First-principles data

## rhombohedral HgNiF6 [R-3]
r²SCAN+U results
formation energy: -1.61 eV/atom